{"formula": "MnCo2Sn3", "sg": "Cmmm", "xc": "r²SCAN", "total magnetic moment per atom [μ_B/atom]": 0.00}